Computed values

DFT-HSE06 predicts that TiVO4 (I-4m2) (+1.2% uniaxial strain along [001]) has a highest spin moment of any atom of 0.897 Bohr magnetons.
PET-OMAD-S (machine-learned potential) predicts that tetragonal CoPdSi4 (P4/mmm) (biaxially strained by +1.5% in the (001) plane) has a lowest zone-centre optic mode frequency (negative when imaginary) of 142.2 cm⁻¹.
DFT-PBE predicts that trigonal O3ScY (P3m1) has a lowest zone-centre optic mode frequency (negative when imaginary) of 148.9 cm⁻¹, an average electronic part of the relative permittivity of 4.756, a directionally averaged long-wavelength refractive index of 2.181 and a birefringence Δn (ne − no) of -0.069.
DFT-PBEsol gives hexagonal Co6In3LiSb3 (P-6m2) a formation energy per atom of -0.07 eV/atom.
DFT (LDA) predicts that orthorhombic NbSi4Ti2Zr (Pmm2) (remark: doubtful: it includes the strain energy of another functional's geometry) has a formation energy per atom of -0.55 eV/atom.
rev-vdW-DF2 gives monoclinic Ge3O8Zn5 (Cm) (at p = 1 GPa) a density ρ of 6.002 g/cm^3, an average distance from each atom to its closest neighbor of 1.941 Å and a mean Zn-site bond distance (CN = 4) of 2.113 Å.
DFT-PBE predicts that B2 WMo (Pm-3m) (remark: without LO-TO splitting) has a highest Γ-point phonon frequency of 180 cm⁻¹.
DFT-PBEsol predicts that hexagonal CaIn2 (P6_3/mmc) has a DOS near EF (about ±0.2 eV) of 0.164 states/eV per atom.